{"formula": "InAl3N2P2", "sg": "P3m1, No. 156", "xc": "r²SCAN", "softest optical mode frequency at q = 0 (negative if unstable) [cm⁻¹]": 79.02}
{"formula": "NbZr2C", "sg": "Cmcm, No. 63", "xc": "r²SCAN+SOC", "volume per atom [Å³ per atom]": 16.8}
{"formula": "CsRbMg2Cl6", "sg": "Fm-3m", "xc": "PBEsol", "bulk modulus B [GPa]": 35}
{"formula": "Cu2SnTe3", "sg": "Imm2", "case": "+0.8% biaxial strain in the (001) plane", "xc": "r²SCAN", "remark": "without LO-TO splitting", "highest Γ-point phonon frequency [cm⁻¹]": 182}
{"formula": "ScZrSi2Bi2", "sg": "P4mm, No. 99", "xc": "LDA", "calculated E_gap [eV]": 0.00}
{"formula": "In4Sn", "sg": "C2/m", "case": "-1.5% biaxial strain in the (001) plane", "xc": "HSE06", "calculated E_gap [eV]": 0.00}
{"formula": "B1 aluminum nitride", "xc": "PBEsol", "relative energy vs. the wurtzite polymorph [meV/atom]": 102.5}
{"formula": "Hf2CAs", "sg": "P6_3/mmc, No. 194", "xc": "SevenNet-l3i5 (machine-learned potential)", "Hill-averaged shear modulus G_H [GPa]": 75.27, "Young's modulus (Voigt–Reuss–Hill average) [GPa]": 196.6, "C11 [GPa]": 260.3, "C12 [GPa]": 112.3, "C13 [GPa]": 137.2, "C33 [GPa]": 223.3}
{"formula": "NaMgBN2", "sg": "I-4m2", "case": "-2.25% uniaxial strain along [001], other dimensions held", "xc": "HSE06", "calculated minimum direct band gap [eV]": 4.140}
{"formula": "titanium monosulfide (TiS)", "sg": "Pnma, No. 62", "case": "in the unit cell of TiSe", "xc": "BEEF-vdW", "electronic density of states near the Fermi level (within about 0.4 eV) [states/eV per atom]": 0.679}
{"formula": "Rb2Cu2HfS4", "sg": "C222", "case": "+3% uniaxial strain along [001], other dimensions held", "xc": "r²SCAN", "remark": "without LO-TO splitting", "highest Γ-point phonon frequency [cm⁻¹]": 384}
{"formula": "hafnium disilicide (HfSi2)", "sg": "P6_222, No. 180", "case": "in the unit cell of VSi2", "xc": "LDA (VWN)", "electronic density of states near the Fermi level (within about 0.2 eV) [states/eV per atom]": 0.351}